adlayer of MoCp on Mo(111), simulation cell of 1.55 nm² in the surface plane by r2SCAN+rVV10//rev-vdW-DF2 (remark: not checked against measurements; at best metastable in rev-vdW-DF2; a forced packing, past saturation) → mean formation energy per adsorbate (5.8 per nm², against Mo(s), CH4(g) and H2(g)) 6.32 eV
SiH$_3$/C54-TiSi$_2$(131) adlayer (Si/Ti-terminated substrate, axes a < b < c), simulation cell of 1.11 nm² in the surface plane by optB88-vdW//rev-vdW-DF2 (remark: not checked against measurements; at best metastable in rev-vdW-DF2) → mean formation energy per adsorbate (7.2 per nm², against SiH4(g) and H2(g)) -0.54 eV